Computed values

Crystal	System	Functional	Remark	Result
gallium on the hafnium site near the interface of a-HfO₂ on a-In₃GaZn₂O₈	within a-HfO₂, 5.8 Å beyond interface 1, first shell of 6 O	HSE	one site in one model; a metastable level; involves a charge at which the stack's own anions bond to each other; this method missed its lab check	(+1/0) charge transition level above the VBM of amorphous In₃GaZn₂O₈ 1.43 eV; EC − Et (+1/0, a-In₃GaZn₂O₈) 0.84 eV; (+1/0) charge transition level above the VBM of amorphous HfO₂ 1.90 eV; EC − Et (+1/0, a-HfO₂) 3.66 eV
nitrogen on the oxygen site near the interface of a-Al₂O₃ on a-In₃GaZn₂O₈	depth in a-In₃GaZn₂O₈ = 2.4 Å, relative to interface 1	TASK	one site in one model; a metastable level in HSE06; the glass itself may hold the carrier; includes a wider rearrangement of the stack; the same calculation in HSE06 missed its lab check	(+4/+3) charge transition level above the VBM of amorphous In₃GaZn₂O₈ 0.55 eV; (+3/+2) charge transition level above the VBM of amorphous In₃GaZn₂O₈ 1.25 eV; (+2/+1) charge transition level above the VBM of amorphous In₃GaZn₂O₈ 1.56 eV; (+1/0) charge transition level above the VBM of amorphous In₃GaZn₂O₈ 0.29 eV